At the r2SCAN+rVV10 level, the band of the Si-O stretch of OH bonded to Hf and Si (one mode per cell) at the reacting site after the step O-HfI3* + H → O-HfI2* + HI (earlier: HfI4 binds at O-H and loses I as HI) on SiO$_{2}$(101) (α-cristobalite, 4.9 single silanols/nm²) (supercell cross-section 1.6 nm²) (remark: such values missed their lab check in r2SCAN+rVV10; the product may have lower forms; less sure, as it couples to atoms that were held) shows a harmonic wavenumber of 808 cm-1 and a harmonic wavenumber with D in place of H of 795 cm-1.